First-principles data

formula & system & theory & remark & stable charge with the Fermi level at the VBM of amorphous InGaZn4O7 [e] \\
\hline
substitutional N on an O site near the amorphous HfO$_2$/amorphous InGaZn$_4$O$_7$ interface & in the amorphous InGaZn$_4$O$_7$, 6.7 Å away from interface 1 & r2SCAN & one site in one model; shallow levels aren't counted; includes a wider rearrangement of the stack; a more oxidized form may be more stable; its depth differs with its charge & 5 \\